(110) cubic VCrMnGe surface (space group F-43m, No. 216), slab thickness = 6.1 Å by DFT-r2SCAN (remark: doubtful) => average nearest-neighbor distance 2.513 angstrom, film thickness measured between the outermost atomic centers 4.593 angstrom, smallest interatomic separation 2.503 angstrom
(101) tetragonal Zr4GeSi surface (space group P4/mcc, No. 124), slab thickness = 6.2 Å by DFT-r2SCAN => average nearest-neighbor distance 2.756 angstrom, film thickness measured between the outermost atomic centers 4.670 angstrom, smallest interatomic separation 2.666 angstrom
(10-10) hexagonal SrPd2Ga surface (space group P6_3/mmc, No. 194), slab thickness = 3.8 Å by DFT-r2SCAN => average nearest-neighbor distance 2.623 angstrom, film thickness measured between the outermost atomic centers 3.471 angstrom, smallest interatomic separation 2.570 angstrom
(110) tetragonal La4YGa5 surface (space group P4/mmm, No. 123), slab thickness = 10.3 Å by DFT-r2SCAN => average nearest-neighbor distance 3.148 angstrom, film thickness measured between the outermost atomic centers 8.316 angstrom, smallest interatomic separation 3.030 angstrom